We ran PBEsol on r2SCAN+rVV10 geometries on a free-standing (100) slab of polar orthorhombic (Pca21) Hf0.5Zr0.5O2 with 8 cation layers (polar axis c, Hf and Zr in alternate planes, in-plane lattice relaxed, with areas as cut, bare, faces named by its polarization as cut) (remark: not checked against measurements; the film left that phase as it relaxed, and what it became depends on the search) and found that its slab energy in excess of the bulk crystal divided by the total area of both surfaces is 1.177 J m⁻², its energy with respect to the bulk monoclinic (P21/c) phase is 289.4 meV per cation and its vacuum level on the side the polarization points toward minus that on the opposite side is 0.00 eV.